{"compound": "BuOH adsorbed on amorphous SiO2 with 4.1 OH per nm²", "system": "coverage 0.69 × 10¹⁴ cm⁻², molecular state", "method": "ωB97M-V//r2SCAN+rVV10", "remark": "the same calculation in r2SCAN+rVV10 missed its lab check; one small patch, and a learned potential made the glass; the surface is metastable, as it has a lower form", "adsorption energy E_ads (negative = exothermic) [eV]": -1.17}